compound & space group & case & functional & calculated band gap [eV] & expt. \\
\hline
La2AgCu & P4/mmm & - & hybrid DFT (HSE06) & 0.00 & - \\
InAl3P3As & Pmm2 & - & hybrid DFT (HSE06) & 2.08 & - \\
Ca2Y2AgAuSe2Te4 & Amm2 & - & DD-r²SCANH+SOC & 1.55 & - \\
VMo & Imma & fixed NbMo cell & DFT (PBEsol) & 0.00 & - \\
ZrSnO4 & Cmmm & 4 GPa & GW (G₀W₀@PBE) & 3.96 & - \\
NbMoSi & P-62m & - & HISS & 0.00 & - \\
MgScAlS4 & Imma & - & r²SCAN+rVV10 & 1.47 & - \\
BaAl2 & Fd-3m & - & r²SCAN+rVV10 & 0.00 & - \\
ScCuSe2 & R-3m & - & SCAN & 1.26 & - \\
AlB2N3 & Imm2 & +1% equibiaxial strain in (010) & hybrid DFT (HSE06) & 4.56 & - \\
Nb4N5 & I4/m & +1.5% uniaxial strain along [100] & r²SCAN+SOC & 0.00 & - \\
BaTe & Pm-3m & - & evGW@r²SCAN & 2.14 & - \\
Mg4LaY & F-43m & -3% equibiaxial strain in (110) & DFT (LDA) & 0.00 & - \\
In2GaAlP4 & I-4 & - & r²SCAN0 & 3.15 & Al0.25Ga0.25In0.5P (alloy, F-43m): band gap 2.25 eV (disordered alloy, at direct-indirect crossover composition) \\
Cu2ZnGeTe4 & I-42m & -0.75% uniaxial strain along [100] & DFT (r2SCAN) & 0.00 & - \\
BaHOBr & P63mc & - & DD-PBE0 & 7.34 & - \\
MgPbHg2S4 & Cm & on the lattice of MgCdHg2S4 & hybrid DFT (HSE06) & 0.91 & - \\
zinc-blende ZnO & - & uniaxial strain ε = +1.2% along [001] & mBEEF & 1.30 & unstrained ZnO (zinc blende, F-43m): band gap 3.27 eV \\
ilmenite-type ZnGeO3 & - & -2.4% equibiaxial strain in (0001) & LDA+U & 2.96 & - \\
In3Ga2P4Sb & Cm & - & N12 & 0.65 & - \\
Ba9Te2Se & C2/m & - & DFT (r2SCAN) & 0.00 & - \\
YOsH6 & R-3m & - & hybrid DFT (HSE06) & 0.00 & - \\
4Hb-TaS2 & - & -0.75% equibiaxial strain in (11-20) & HSE03 & 0.00 & - \\
InAuNiSn & P3m1 & +1.5% biaxial strain in the (11-20) plane & hybrid DFT (HSE06) & 0.00 & - \\